Simulation summary

1. [TaO(OH)5]²⁻ dianion in the aqueous phase, octahedral, singlet: B3LYP-D4/C-PCM with no outer waters r(O–H) for the most positive H 0.968 Å, zero-point energy correction 170.6 kJ/mol, tantalum coordination number (CN) 6
2. aqueous [AuCl(OH)]⁻, linear, singlet: B3LYP-D4/C-PCM with no outer waters r(O–H) for the most positive H 0.969 Å, zero-point energy correction 34.0 kJ/mol, gold coordination number (CN) 2